Simulation summary

| crystal | space group | system | method | remark | ionization potential [eV] |
|---|---|---|---|---|---|
| BaPI | No. 9 | (010)-oriented surface, 7.6 Å thin film | revPBE+D3(BJ) | doubtful: the cells may differ in a second way, such as a distortion that only some of them made, so their differences needn't come from the stated change | 4.26 |
| zinc-blende boron monoarsenide | - | (110)-oriented surface, 20.4 Å thin film | PBE | - | 5.06 |
| Mo3KS3 | No. 176 | (0001)-oriented surface, 4.4 Å thin film | LDA | - | 4.36 |
| ordered Sn0.5Ge0.5Se | No. 26 | free-standing 2D crystal, 2 ML | LDA | doubtful | 4.34 |
| Bi2Ni2TiMg | No. 160 | (11-20)-oriented surface, 4.3 Å thin film | PW91 | - | 4.15 |
| WSSe | No. 160 | free-standing 2D crystal, 1-layer-thick film | LDA | doubtful | 5.33 |
| ordered CdSe0.5Te0.5 | No. 156 | (11-20)-oriented surface, 4.5 Å thin film | HSEsol | - | 6.33 |
| ordered Cd0.5Hg0.5S0.5Te0.5 | No. 160 | (11-20)-oriented surface, 8.7 Å thin film | PBEsol | - | 5.37 |